Calculated properties

Calculations on an O atom (in C2CoNO3; bonded to C; O-C 1.14 Å) of reacted Co(CO)3(NO) (split into C2CoNO3 (on Ir) and CO (on Ir)) on bare Ir(111) slab (adsorbate coverage of 0.98 per nm²) with r2SCAN+rVV10 (remark: other products may be lower) yield a height above the adsorbate-free surface's top heavy atom of 4.6 Å.